Calculated properties

| crystal | symmetry | system | method | result |
|---|---|---|---|---|
| KNaFeO₅P | Pbcm | - | r²SCAN | E_form -2.2 eV atom⁻¹ |
| VFeBe4 | P-3m1 | - | r²SCAN | bulk modulus 142 GPa |
| Li2BeGeO4 | I-4 | - | r²SCAN | density ρ 3.56 g/cm³; energy relative to competing phases 18 meV per atom; E_coh per atom 5.13 eV atom⁻¹ |
| ZnCl₂ | I4₁/amd | - | HSE | calculated Eg (direct) 5.35 eV |
| Al₃Cr₄Y₂C₃ | C2/m | - | r²SCAN | max. atomic moment 1.53 μ_B; saturation magnetisation μ_0M_s 0.00 T; spin polarization ratio at the Fermi energy (absolute value) 0.0 %; min(E_non-FM) − EFM -39 meV per magnetic atom |
| Co₃NaO₆ | C2/m | - | r2SCAN+rVV10 | max. atomic moment 0.89 μ_B; saturation magnetisation μ_0M_s 0.00 T; spin polarization ratio at the Fermi energy (absolute value) 100 %; min(E_non-FM) − EFM -11.6 meV per magnetic atom |
| cubic perovskite MgKCl₃ | - | - | r²SCAN | cell volume per atom 25 A^3/atom |
| Ni₂MnVSb₂ | P4̄m2 | - | GGA-PBE | density ρ 7.52 g/cm³; energy relative to competing phases 109 meV per atom; E_coh per atom 4.19 eV atom⁻¹; density of states at the Fermi energy 0.74 per eV per atom |
| Ni₄CuO₈ | R3̄m | element: Li | r2SCAN+U | average lithium insertion voltage 4.37 V; gravimetric capacity when filled with Li 62 mAh/g |
| CsLiN₂H₄ | P6₂22 | - | r²SCAN | magnetic moment 0.0 μB/atom |
| NaCdP | Pnma | - | r²SCAN | E_form -0.5 eV atom⁻¹ |
| Hg₃Rb₂Te₄ | Ibam | - | GGA-PBE | E_form -0.5 eV atom⁻¹ |
| Pr₃SbTe₃ | R3c | - | GGA-PBE | density ρ 6.95 g/cm³; energy relative to competing phases 5 meV per atom |
| LiSc2AlSn2 | Immm | - | r²SCAN | cell volume per atom 21 A^3/atom |
| Fr4Sn2S5 | P-1 | - | r²SCAN | density ρ 4.72 g/cm³; energy relative to competing phases 11 meV per atom |
| Mn₃Y₂S₆ | C2/m | - | r²SCAN | cell volume per atom 21 A^3/atom |
| GaV₃B₄ | P6̄m2 | - | GGA-PBE | density ρ 5.70 g/cm³; energy relative to competing phases 48 meV per atom; E_coh per atom 6.15 eV atom⁻¹; density of states at the Fermi energy 0.54 per eV per atom |
| FeVWO7 | R3 | - | r2SCAN+U | calculated electronic band gap 2.8 eV |
| MgZrS2 | P63/mmc | - | r²SCAN | calculated electronic band gap 0.3 eV |
| BaNi₂As₂O₈ | R3̄ | - | G₀W₀@r2SCAN | minimum spin-conserving direct band gap (r2SCAN+G0W0) 4.74 eV; CBM exchange splitting ΔEex (G₀W₀/r²SCAN) 0.00 eV; Eg (G0W0/r2SCAN) 4.61 eV; energy separation between the spin-up and spin-down valence band maxima in single-shot GW starting from r2SCAN 0.00 eV |
| LiCdI3 | R3m | - | r2SCAN+rVV10 | calculated difference between the minimum direct gap and the fundamental band gap of the freestanding monolayer 0.28 eV; IP of the freestanding monolayer 6.42 eV; vacuum level offset ΔE_vac between the two sides of an isolated layer 1.56 eV; calculated ΔEg (free-standing 1L − bulk) -0.28 eV; total magnetic moment per area of an isolated single layer 0 μB per nm² |
| monoclinic BaBiO3 | C2/m | - | r2SCANh | E_form -2.0 eV atom⁻¹ |
| In₂Ag₂GeS₆ | Cc | gap: G0W0, wavelength: 589, thickness: 500 | r2SCAN+rVV10 with independent particles and G0W0's gap, at long wavelengths | static refractive index in the independent-particle approximation 2.42; Δn(ω→0) in the IPA 0.040 |
| ThGeTe | I4/mmm | - | r²SCAN | E_form -1.1 eV atom⁻¹ |